pristine Cu(111) after an uptake of 9.1 F atoms nm⁻², recoil ejection of Cu from the surface, one trajectory following a 5.908 eV push of Cu directly away from the surface along its normal, 9 Cu-Cu and 2 Cu-F bonds holding it, 1.33 Å beneath the uppermost atom, 0.66 nm² cell at 0 K
functional: r2SCAN molecular dynamics
remark: may be off, as the trajectory didn't conserve energy well
magnetic moment from the spin density inside the Cu's atomic spheres at a simulation time of 13.79 fs: 0.00 μB
magnetic moment from the spin density inside the Cu's atomic spheres at a simulation time of 25.24 fs: 0.00 μB
magnetic moment from the spin density inside the Cu's atomic spheres at a simulation time of 39.91 fs: 0.00 μB
magnetic moment from the spin density inside the Cu's atomic spheres at a simulation time of 55.65 fs: 0.00 μB
magnetic moment from the spin density inside the Cu's atomic spheres at a simulation time of 70.11 fs: 0.00 μB
magnetic moment from the spin density inside the Cu's atomic spheres at a simulation time of 89.39 fs: 0.00 μB